amorphous In-Ga mixed oxide with a molar In-to-Ga ratio of 1:2, In atom (bonded to 6 O; to 5 O without the defect; 2.55 Å from the defect) at interstitial H (charge -1; as a hydroxyl; nearest metals Ga at 2.5 Å, In at 2.6 Å, Ga at 2.6 Å, In at 2.8 Å and Ga at 2.9 Å)
functional: HSE06 on r²SCAN geometries
remark: such values missed their lab check, which had only other elements; a learned potential made the glass; metals trap two of the electrons, and in HSE06 such forms are almost never as stable as charge +1; includes a lasting rearrangement of the glass
quadrupole coupling C_Q of ¹¹⁵In: 191 MHz

In-Ga-Zn oxide (amorphous, 4:2:3 metal atomic ratio), Zn atom (with a share of the trapped electrons; neighbours O at 1.93, 1.95 and 2.08 Å; nearest metal Ga at 2.53 Å; 1.68 Å from the defect) at an O vacancy (charge 0; the missing O was bonded to 1 In, 1 Ga and 1 Zn; nearest metals Ga at 1.6 Å, Zn at 1.7 Å, In at 2.3 Å, In at 3.0 Å and Zn at 3.1 Å)
functional: LAK on r²SCAN geometries
remark: such values missed their lab check; a learned potential made the glass
quadrupole coupling C_Q of ⁶⁷Zn: 16.9 MHz
field-gradient asymmetry η: 0.28

*SiHF → *SiH + *F over Rh(211)
functional: optB88-vdW//rev-vdW-DF2
remark: not checked against measurements
reaction energy (each species adsorbed separately): 0.12 eV

bare RuAl(110), F atom (bonded to Si, and to Al of the surface; one of 2 alike) of intact adsorbed SiF4, coverage 1.00 per nm²
functional: r²SCAN ΔSCF on r²SCAN+rVV10 geometries
remark: not checked against measurements; partly dissociated, with a bond stretched by over 18%; at best metastable, as a reacted form is lower
core-level F 1s binding-energy shift (relative to F bonded to Si in gaseous SiF4, after adding the adsorbate-free surface's work function): -5.00 eV
initial-state part of the F 1s shift (relative to F bonded to Si in gaseous SiF4, after adding the adsorbate-free surface's work function): -1.04 eV
final-state (screening) part of the F 1s shift (relative to F bonded to Si in gaseous SiF4, after adding the adsorbate-free surface's work function): -3.96 eV

*HCHO → *CH₂ + *O on t-MoSi₂(112) (tetragonal phase, Si-terminated)
functional: optB88-vdW//rev-vdW-DF2
remark: not checked against measurements
reaction energy (each species adsorbed separately): -0.87 eV

CuAu-ordered Ga₀.₅Al₀.₅As, oxygen replacing arsenic, an ordered alloy
functional: DD-RSH-CAM
distance from the O atom to its nearest neighbour, Al (charge +1): 1.74 Å
displacement of the O atom from the lattice site (charge +1): 0.67 Å
distance from the O atom to its nearest neighbour, Al (charge -1): 1.72 Å
displacement of the O atom from the lattice site (charge -1): 1.08 Å

boron nitride in F4̄3m, no. 216, phosphorus replacing nitrogen
functional: hybrid DFT (HSE06)
zero phonon line (electron capture at charge +1): 5.44 eV
relaxation energy (electron capture at charge +1): 0.60 eV
mean phonon energy (electron capture at charge +1): 140 meV
lower bound on the Huang Rhys factor (electron capture at charge +1): 4.3
classical barrier to nonradiative capture (electron capture at charge +1): 9.81 eV
emission peak if radiative (electron capture at charge +1): 4.84 eV

clean amorphous InGaZnO₄, surface O atom (bonded to Ga and In; level with the surface's top heavy atom; one of 2 alike)
functional: r²SCAN+rVV10
remark: one small patch, and a learned potential made the glass
bond length O-Ga: 1.78 Å
bond length O-In: 2.00 Å

gas-phase dissociative ionization e⁻ + Te(tBu)F → Te(tBu)⁺ + F + 2 e⁻
functional: CCSD(T)//ωB97X-D3(BJ)
remark: not checked against measurements
thermochemical threshold energy at 0 K: 11.62 eV

monoclinic hafnium oxide in P2₁/c, no. 14, carbon replacing oxygen adjacent to silicon replacing hafnium, charge +1, spin 1/2, on the O site with 4 Hf at a mean 2.20 Å, about C1 symmetry, nucleus: O with 1 C at 1.44 Å and 3 Hf at 2.12 to 2.37 Å, 1.44 Å from the atom with the most spin
functional: r²SCAN on HSE06 geometries
remark: this charge is never the stable one; in a test radical the isotropic part was over 25% off the all-electron value
isotropic ¹⁷O hyperfine coupling a: -25.9 MHz
axial ¹⁷O hyperfine coupling b (A∥ = a + 2b): -18.3 MHz

amorphous In-Ga mixed oxide with a molar In-to-Ga ratio of 3:1, O atom (bonded to 3 In and 1 Ga; 3.70 Å from the defect) at an O vacancy holding two H (charge 0; as two H on metals; the missing O was bonded to 1 In and 2 Ga; nearest metals Ga at 1.8 Å, In at 2.2 Å, Ga at 2.5 Å, Ga at 2.9 Å and Ga at 3.5 Å)
functional: HSE06 on r²SCAN geometries
remark: such values missed their lab check; a learned potential made the glass
quadrupole coupling C_Q of ¹⁷O: -2.64 MHz

SrNi₅P₃ in Cmcm, no. 63, r2SCAN structure, axes a < c < b
functional: r²SCAN + spin-orbit coupling + Boltzmann transport with a constant relaxation time
remark: the same calculation in r2SCAN missed its lab check on Hall coefficients for a constant mean free path; a component's sign depends on the scattering that is assumed
ordinary weak-field Hall coefficient at 295 K (negative if electron-like) (field along a): 3.77 ×10⁻¹⁰ m³/C
ordinary weak-field Hall coefficient at 295 K (negative if electron-like) (field along b): 0.384 ×10⁻¹⁰ m³/C
ordinary weak-field Hall coefficient at 295 K (negative if electron-like) (field along c): 2.91 ×10⁻¹⁰ m³/C
ordinary weak-field Hall coefficient at 295 K (negative if electron-like) (averaged over directions): 2.35 ×10⁻¹⁰ m³/C

gaseous C2F5I⁺, doublet, cation of: pentafluoroiodoethane
functional: ωB97X-D3(BJ)
highest Hirshfeld spin population on one F atom: 0.01
Hirshfeld spin population on each C atom: 0.00
Hirshfeld spin population on the I atom: 0.98

gaseous GeH(SiH3), name: hydrido(silyl)germanium
functional: ωB97M-V//ωB97X-D3(BJ)
Ge 4p share of the orbital emptied by vertical ionization: 53 %
Si 3p share of the orbital emptied by vertical ionization: 19 %
Ge 4s share of the orbital emptied by vertical ionization: 13 %
H 1s share of the orbital emptied by vertical ionization: 9 %
share of the orbital emptied by vertical ionization that lies outside the free atoms' occupied shells: 4 %
root-mean-square radius of the orbital emptied by vertical ionization: 1.9 Å

fluorinated α-Al2O3(0001), with 15.3 F per nm², ligand transfer F* + SiHCl(CH3)2 → H* + SiFCl(CH3)2, which hands H to a top Al atom (originally bonded to 3 O and 3 F), 1.37 nm² cell
functional: ωB97M-V//r²SCAN+rVV10
remark: not checked against measurements
adsorption energy before reaction (negative if bound): -0.32 eV
reaction energy (from the separated reactants to the separated products): 0.72 eV
reaction energy (from the separated reactants to the adsorbed products, before desorption): 0.34 eV
desorption energy of the gaseous product: 0.38 eV

AlClI adsorbed on Al-terminated Al3Ta(110)
functional: rev-vdW-DF2
remark: this method missed its lab check
formation energy (against Al(s), HCl(g), HI(g) and H2(g)): -3.28 eV

aqueous oxidation of the Si-Si bond of Si(SiH3)(SnH3)(OH)-SiH3 (a cluster model of SiGeSn) by HO2⁻, 3 further explicit waters, etchant at 1 mol/L, multistep oxidation
functional: LC-ωPBE-D3(BJ)/SMD//B3LYP-D4
remark: this method missed its lab check
Gibbs energy of the reactant complex relative to the separated reactants (25 °C): -15.5 kJ/mol
Gibbs energy of the first transition state relative to the separated reactants (Si-O forms, 25 °C): 28.0 kJ/mol
Gibbs energy of the intermediate relative to the separated reactants (with the bond whole, 25 °C): 12.9 kJ/mol
Gibbs energy of the second transition state relative to the separated reactants (Si-O forms, Si-Si breaks, O-O breaks and 3 H transfers, 25 °C): 62.0 kJ/mol
Gibbs energy of the product complex relative to the separated reactants (25 °C): -517.0 kJ/mol

amorphous SiO₂ with a surface F coverage of 4.1 nm⁻², etch step (*O)SiF3 + HF(g) + NH3(g) → *OH + NH3(g) + SiF4(g) (HF breaking the last Si-O back bond, with NH3 as the proton's relay; once the site has reacted with 1 HF), at the Si that starts bonded to F at 1.56, F at 1.57, F at 1.57 and O at 1.61 Å, whose 1.61 Å bond breaks, 1.45 nm² cell
functional: rev-vdW-DF2//r²SCAN+rVV10
remark: r2SCAN+rVV10 missed its lab check on barriers; a barrierless path may exist; a higher saddle may lie on the way; one patch of a glass that a learned potential made; one site of one small amorphous model; the saddle covers only a later part of the step; the surface is metastable, as it has a lower form
transition-state energy (relative to the separated reactants): -1.16 eV

diamond (carbon), substitutional beryllium impurity adjacent to a hydrogen interstitial, charge -1, Cs symmetry, local vibrational mode: the 3rd highest of 3
functional: RPBE at r²SCAN's lattice
harmonic wavenumber: 1393 cm-1

polar orthorhombic HfO₂ (space group 29) with cation-site La at 6.25% and compensating O vacancies on 1.56% of the O sublattice, stress-free, one quasi-random Hf30La2O63 cell, lowest unconstrained path found for polarization reversal in 32 formula units
functional: DFT (r2SCAN)
remark: not checked against measurements
switching barrier: 49.4 meV per formula unit

amorphous In-Ga oxide (In:Ga = 1:5), O atom (bonded to 3 Ga; 3.16 Å from the defect) at an O vacancy (charge 0; the missing O was bonded to 1 In and 3 Ga; nearest metals Ga at 1.3 Å, In at 2.2 Å, Ga at 2.4 Å, Ga at 3.0 Å and In at 3.5 Å)
functional: DFT (r2SCAN)
remark: not checked against measurements; a learned potential made the glass; with the core hole its sign may differ
initial-state O 1s binding-energy shift (relative to its element's mean in the defect-free film): 0.17 eV
initial-state O 1s binding-energy shift (relative to the same atom without the defect): -0.17 eV

reaction Mo(N(CH3)2)3N* → Mo(N(CH3)2)3* + N* on Mo/N-terminated β-Mo2N(001)
functional: optB88-vdW//rev-vdW-DF2
remark: this method puts whole depositions too far uphill
reaction energy (each species adsorbed separately): -0.06 eV

CH₂CHC(ads) → CHCHC(ads) + H(ads) on NiSi(111) with mixed Ni/Si termination
functional: rev-vdW-DF2
remark: not checked against measurements
reaction energy (each species adsorbed separately): -0.16 eV

NH₄⁺-assisted Si–O cleavage by aqueous HF₂⁻ in the Si(OH)F₂-OSi(OH)₃ model of SiO₂, 3 further explicit waters, etchant at 1 mol/L, its parts already together, associative path
functional: ωB97M-V/SMD//B3LYP-D4
remark: this method missed its lab check
gas-phase electronic part of the Gibbs energy barrier at 25 °C: 43.6 kJ/mol
continuum solvation part of the Gibbs energy barrier at 25 °C: -14.4 kJ/mol
zero-point part of the Gibbs energy barrier at 25 °C: 0.8 kJ/mol
thermal enthalpy part of the Gibbs energy barrier at 25 °C: -4.8 kJ/mol
entropic (-TΔS) part of the Gibbs energy barrier at 25 °C: 10.9 kJ/mol

zincite (zinc oxide), gallium replacing zinc adjacent to nitrogen replacing oxygen, charge 0
functional: DFT (r2SCAN)
remark: such values missed their lab check, which had only other elements
initial-state Zn 2p binding-energy shift from the perfect crystal (mean over 3 atoms 2.4 Å from the defect's centre): -0.15 eV
initial-state Zn 2p binding-energy shift from the perfect crystal (one atom 3.0 Å from the defect's centre): 0.11 eV
initial-state Zn 2p binding-energy shift from the perfect crystal (mean over 4 atoms 3.4 Å from the defect's centre): 0.16 eV
initial-state Zn 2p binding-energy shift from the perfect crystal (mean over 2 atoms 3.8 Å from the defect's centre): 0.15 eV
initial-state Zn 2p binding-energy shift from the perfect crystal (one atom 4.1 Å from the defect's centre): 0.15 eV

gaseous FeCl(CO)3, name: tricarbonylchloroiron
functional: B2GP-PLYP-D3(BJ)//ωB97X-D3(BJ)
remark: not checked against measurements; a ground state's spin is unsure
vertical ionization energy: 9.14 eV
adiabatic ionization energy: 8.29 eV
vertical electron affinity: 0.79 eV

amorphous In-Ga-Zn oxide (In:Ga:Zn = 1:2:1), In atom (bonded to 6 O; to 5 O without the defect; 2.74 Å from the defect) at an O vacancy holding two H (charge +2; as one H on metal and a hydroxyl; the missing O was bonded to 2 In, 1 Ga and 1 Zn; nearest metals Zn at 2.0 Å, Ga at 2.1 Å, In at 2.5 Å, In at 2.9 Å and Ga at 3.2 Å)
functional: HSE06 on r²SCAN geometries
remark: such values missed their lab check, which had only other elements; a learned potential made the glass
quadrupole coupling C_Q of ¹¹⁵In: -249 MHz

Mg-substituted Pbca Hf₀.₅Zr₀.₅O₂ (antipolar orthorhombic), Mg/(all cations) = 3.12%, compensating O vacancy site fraction = 1.56%, clamped to the polar phase's (001) plane at -1% biaxial strain, in its own lowest orientation, one quasi-random Zr16Hf15MgO63 cell
functional: r²SCAN+rVV10
volume per cation site: 33.00 Å³
mean in-plane stress (positive if tensile): -3.2 GPa

the reaction AlCpCl* → AlCl* + (Cp)* on Al-terminated Al3Ti(110)
functional: rev-vdW-DF2
remark: this method missed its lab check
activation barrier from the adsorbed reactant: 0.61 eV

clean (110) surface of molybdenum, Si atom (bonded to O and 3 C) of intact adsorbed SiMe3(OMe), coverage 0.89 per nm²
functional: r²SCAN on r²SCAN+rVV10 geometries
remark: the hole is probably overscreened in this small cell
Bader charge of Si (with the core hole, counting its charge): 2.15 e
adsorbate's gain of Bader electrons with the core hole (which overstates the charge transfer): 0.41

aqueous half-reaction [VF4(H2O)2]⁻ + e⁻ ⇌ [VF4(H2O)2]²⁻
functional: ωB97M-V/SMD//B3LYP-D4 with 12 explicit outer waters
remark: the method's mean absolute error on like measurements is 0.19 V
standard reduction potential vs SHE: -1.03 V

reaction H₂O₂ + Si(OH)₂(GeH₃)₂ → Si(OH)₂(OOH)(GeH₃) + GeH₄ in aqueous solution, undissociated molecules at 1 mol/L in pure water, no explicit solvent
functional: ωB97M-V/C-PCM//B3LYP-D4
remark: checked against only a few measurements
Gibbs energy of reaction at 25 °C: -90.4 kJ/mol